compound  system  method  remark  electric quadrupole coupling constant C_Q of the O-17 nucleus [MHz]
non-crystalline In–Ga–Zn oxide with [In]:[Ga]:[Zn] = 3:1:1  O atom (bonded to 3 In at 2.11 to 2.17 Å), no defects, quench #1  LAK on r²SCAN geometries  such values missed their lab check; a learned potential made the glass  3.67